Mn6FeGaN2 (Fm-3m), neutral Ga-on-Mn antisite, 40-atom cell by HSE06 -> total spin moment per cell 93.6 μ_B, maximum atom-resolved spin moment 3.482 μ_B
I (P2/c, monoclinic), neutral hydrogen interstitial (H_{i}), 32-atom cell by HSE06+D3(BJ) -> total spin moment per cell 1 μ_B, maximum atom-resolved spin moment 0.254 μ_B
beta-GaS (P63/mmc, hexagonal), hafnium substitutional on gallium (Hf_{Ga}), 1 in 16 by rVV10 (remark: doubtful: the moment doesn't fit the electron count, so bands are partly filled on this k-mesh) -> total spin moment per cell 0.830 μ_B, maximum atom-resolved spin moment 0.210 μ_B
VW3Se8 (Pmm2), neutral W vacancy (site 3 of 3), 24-atom cell by SCAN+rVV10 (remark: doubtful) -> total spin moment per cell 1.677 μ_B